Hf4S4SeTe3 (space group P3m1), Nb substituting for Hf (next to 3 S and 3 Se), 1 in 12 by r2SCAN+SOC (remark: doubtful: it includes the strain energy of another functional's geometry) → substitution energy 2.49 eV
Hf3Ti2Se8Te2, Cl substituting for Se (site 1 of 8) in a sheet, 1 in 16 by GGA-PBEsol → substitution energy -0.77 eV
SrInP (space group P3m1), Zn substituting for In, 1 in 9 by PBEsol+D3 (remark: doubtful) → substitution energy 0.50 eV
skutterudite rhodium triarsenide, Ru_Rh center, on 1 of 8 sublattice sites by r²SCAN → substitution energy 0.71 eV
Mg-Pt-Pd-Au compound MgPtPdAu (space group Pmmm), Pb_Mg center, on 1 of 8 sublattice sites by SOGGA11 (remark: doubtful: it includes the strain energy of another functional's geometry) → substitution energy 1.23 eV
barium lanthanum ruthenium oxide Ba2LaRuO6 (space group R-3), vanadium replacing Ru, on 1 of 4 sublattice sites by HSE (remark: not the ground state; doubtful: it includes the strain energy of another functional's geometry) → substitution energy -4.30 eV
6R-tantalum diselenide, P_Se center (site 1 of 4), on 1 of 16 sublattice sites by PET-OMat-S (machine-learned potential) (remark: doubtful: it includes the strain energy of another functional's geometry) → substitution energy 0.88 eV
Ag2ZnSnTe4 (space group I-42m), Cd substituting for Zn, 1 in 4 by PET-MAD-S 1.6 (machine-learned potential) → substitution energy 0.01 eV
ordered Mg0.25Cd0.25Zn0.5Se (space group Pmm2), Hg_Mg center, on 1 of 4 sublattice sites by DFT-LDA (remark: doubtful: it includes the strain energy of another functional's geometry) → substitution energy 2.14 eV
barium iridium oxide Ba2Ir3O9 (space group I23), N_O center (site 1 of 2), on 1 of 18 sublattice sites by GGA-PBEsol → substitution energy 2.90 eV
Zr5AlSn3 (space group P63/mcm), B substituting for Al, 1 in 4 by SG4 → substitution energy -0.34 eV
Fe-Co compound Fe5Co3 (space group R-3m), Ru_Fe center (next to 5 Co and 3 Fe), on 1 of 20 sublattice sites by PET-OMat-S (machine-learned potential) → substitution energy 0.86 eV